Calculated properties

At the r²SCAN level, an excess Ru atom in non-crystalline TiO2 (for q = +4, averaged over cells with only the lowest-energy site of each counted) (remark: this method missed its lab check; a learned potential made the glass) shows a nearest-neighbour distance from Ru of 1.90 angstrom.
According to r²SCAN, an extra Ru atom in amorphous Zn2SiO4 (charge +3, mean over cells' lowest sites) (remark: this method missed its lab check; a learned potential made the glass) has a nearest-neighbour distance from Ru of 1.94 angstrom.
At the r²SCAN level, an excess Ru atom in non-crystalline Al2SiO5 (for q = -1, averaged over cells with only the lowest-energy site of each counted) (remark: this method missed its lab check; a learned potential made the glass) shows a nearest-neighbour distance from Ru of 2.11 angstrom.
According to r²SCAN, an additional Ru atom in BPSG containing three B and two P atoms for every 14 Si atoms (for q = +3, averaged over cells with only the lowest-energy site of each counted) (remark: this method missed its lab check; the glass is a bond-switching model) has a nearest-neighbour distance from Ru of 1.85 angstrom.
At the r²SCAN level, an excess Ru atom in non-crystalline Al3O3N (for q = 0, averaged over cells with only the lowest-energy site of each counted) (remark: this method missed its lab check; a learned potential made the glass) shows a nearest-neighbour distance from Ru of 2.12 angstrom.
According to r²SCAN, an extra Ru atom in hydrogenated amorphous silicon nitride (SiN:H) with 20% H (charge +1, mean over cells' lowest sites) (remark: this method missed its lab check; the glass is a bond-switching model) has a nearest-neighbour distance from Ru of 1.59 angstrom.
According to GGA-PBEsol, Ru_Mo at the 71° mixed 1/2⟨111⟩ dislocation in molybdenum (Im-3m, No. 229) (slip vector 1/2⟨111⟩ on (110), line sense along ⟨111⟩, one defect per 8.1 Å of dislocation length) has a nearest-neighbor distance of Ru in the bulk of 2.72 angstrom and a Löwdin partial charge of Ru in bulk material of 0.14 e.
At the r²SCAN level, an excess Ru atom in non-crystalline HfSiO4 (for q = +2, averaged over cells with only the lowest-energy site of each counted) (remark: this method missed its lab check; a learned potential made the glass) shows a nearest-neighbour distance from Ru of 2.05 angstrom.
According to r²SCAN, an extra Ru atom in porous organosilicate glass (SiCOH) with two methyl groups to three Si (charge +1, mean over cells' lowest sites) (remark: this method missed its lab check; the glass is a bond-switching model) has a nearest-neighbour distance from Ru of 2.15 angstrom.
According to r²SCAN, an Ru-atom interstitial in amorphous SiCN:H film material with hydrogen concentration of 21 at.% (for q = +4, averaged over cells with only the lowest-energy site of each counted) (remark: this method missed its lab check; the glass is a bond-switching model; the guest binds to a flaw of the glass in some cells; charge or spin leaves the guest in some cells) has a nearest-neighbour distance from Ru of 1.81 angstrom.
At the r²SCAN level, an excess Ru atom in non-crystalline Ga2O3 (for q = +3, averaged over cells with only the lowest-energy site of each counted) (remark: this method missed its lab check; a learned potential made the glass) shows a nearest-neighbour distance from Ru of 1.96 angstrom.
According to GGA-PBEsol, Ru_Ir at the 1/2⟨110⟩ edge dislocation in iridium (Fm-3m, No. 225) (slip vector 1/2⟨110⟩ on (111), line sense along ⟨112⟩, one defect per 9.4 Å of dislocation length) has a nearest-neighbor distance of Ru in the bulk of 2.7 angstrom and a Löwdin partial charge of Ru in bulk material of 0.12 e.